Calculated properties

Crystal; Space group; Case; observed; Theory; Calculated band gap [eV]
MgPbSSe; P-6m2; -; -; HISS; 1.4
ZrTi5C6 (010); C2/m, No. 12; 13.9 Å film; -; r2SCAN meta-GGA; 0.0
YLuNBi; P4/nmm, No. 129; -; -; vdW-DF2; 0.0
Mg3Bi2; R-3c; (0001) surface, 17.2 Å film; Mg3Bi2 (amorphous): optical gap = 0.42 eV (film, annealed at 200 K, 40.4 at.% Bi, optical absorption); HSE06 hybrid DFT; 0.7
Hf3C2N (10-10); P-3m1, No. 164; 11.2 Å film; -; HSE06 hybrid DFT; 0.0
YNi2Zn4; -; (100) thin film, about 10 Å thick (on the ordered crystal's own axes), with Mg for the outermost Zn; -; HISS; 0.0
In4SbAs3Sn4S4; R3m, No. 160; -; -; DFT (PBEsol); 0.0
SrLaSi4 (100); I-4m2, No. 119; 4.4 Å film; -; HSE06 hybrid DFT; 0.0
TiSn3S2Se6; Cm, No. 8; nanosheet, 2 layers; -; HSE06+D3; 0.8
ZrCoPt2; -; (100) thin film, about 8 Å thick ({110} on the underlying tetragonal axes), with Fe for the outermost Co; -; PBEsol+DMFT; 0.0
YbAu2Si2; I4/mmm; (100) surface, 8.5 Å film; -; HSE03; 0.0
KGdTe2; R-3m, No. 166; -; -; HSE06 hybrid DFT; 1.6
C14 NbCr2 (10-10); -; 12.6 Å film; -; MS0; 0.0
Cu2ZnGeTe4; I-42m; -; -; HSE06 hybrid DFT; 0.4
NbPd5Si; Cmmm, No. 65; -; -; HSE06 hybrid DFT; 0.0
Ta2Ir2AlSb; I-42d; -; -; HSEsol; 1.2